First-principles data

Q: What does DFT-PBEsol give for MnCo$_4$In$_3$ (C2/m, monoclinic)?
A: The net magnetization is 0.68 μB per atom.